Simulation summary

[DFT (r2SCAN)] Ca4Fe6WO16 (space group No. 42): net magnetization = 0.0 μB/atom
[DFT (PBEsol)] tetragonal lead titanate (space group No. 99), +2.4% uniaxial strain along [110] (remark: doubtful): uniaxial stress (tension positive) = 4.468 GPa
[HSE06@PBE] MoO3 (molybdenum trioxide), freestanding sheet, -2% biaxial strain in its plane: CBM depth below vacuum = 6.3 eV
[DFT (PBE)] InGa2AlAs4 (space group No. 160), -2% uniaxial strain along [0001]: V/N = 25 Å³ per atom